Calculated properties

| crystal | symmetry | functional | formation enthalpy [eV per atom] |
|---|---|---|---|
| CdLiKS2 | #156 | PET-MAD-S 1.6 (machine-learned potential) | -1.27 |